regular Si atom (as a self-trapping site) near the interface of nitrided SiO2 on Si(001), 1.3 Å into the amorphous SiO2 from interface 1, at a site bonded to 2 N + 2 O, Fermi level at the VBM of Si
functional: r2SCAN
remark: one site in one model; not checked against measurements
formation energy from the neutral site as built (charge 0): 0.00 eV

regular Si atom (as a self-trapping site) near the interface of Si4O5N2 on Si(001), 1.8 Å into the amorphous Si4O5N2 from interface 1, at a site bonded to 4 N, Fermi level at the VBM of Si
functional: r2SCAN
remark: one site in one model; leaves out a rebonding of the stack that the other functionals include; not checked against measurements
formation energy from the neutral site as built (charge 0): 0.00 eV